Crystal  Symmetry  Theory  Formation enthalpy [eV per atom]
LiPu4F10  P-1  r²SCAN  -3.68
triclinic MnTl2RbBr6  P1  r²SCAN+U+rVV10  -1.11
tetragonal PuCs2I2Cl2  I4/mmm  r²SCAN+rVV10  -1.99
monoclinic K4FrF5  C2/m  r²SCAN  -2.87
trigonal ThNaKCl6  P-31c  r²SCAN+rVV10  -2.41
orthorhombic MgYBa2Te5  Cmc21  r²SCAN+rVV10  -1.59
hexagonal Al3MnZr2  P63/mmc  r²SCAN  -0.54
RbGd2F7  Cmmm  r²SCAN  -4.10
monoclinic BiLiK2Cl6  P21/c  r²SCAN+rVV10  -1.87
tetragonal Ga7CuLa2  P-4m2  r²SCAN  -0.58
monoclinic CrKRb2Br6  P21/c  r²SCAN+U+rVV10  -1.60
CuAgAu3  C2/m  r²SCAN  -0.01
Ca2Mg5Zn2Al  P4/mbm  r²SCAN  -0.09
triclinic WFeSr2O6  P-1  r²SCAN+U  -2.68
tetragonal Co9FeTa2  P4/mmm  r²SCAN  -0.04
Sr3Mg7Ge4  C2/m  r²SCAN  -0.44
monoclinic MnMgGe2O6  P21/c  r²SCAN+U  -2.20
orthorhombic YLa2Te4  Imma  r²SCAN+rVV10  -1.76
orthorhombic Mo2V2Ti  Cmcm  r²SCAN  -0.07
Hf4ZrTi3  Pmm2  r²SCAN  0.03
hexagonal ordered ZrI1.5Br1.5  P-62m  r²SCAN+rVV10  -1.34
tetragonal Ga7PtBa2  P-4m2  r²SCAN  -0.57
rhombohedral Al4Ir2RhLa  R-3m  r²SCAN  -0.95
cubic Ru3Ba2O9  I23  r²SCAN  -1.80